Co3Ta (space group Fmmm, #69)
functional: PBEsol+SOC
electronic DOS in a window of about ±0.4 eV centered on the Fermi energy: 1.224 states/eV per atom
maximum local spin moment: 0.905 μB
highest atom-resolved orbital moment mL in absolute value: 0.055 μB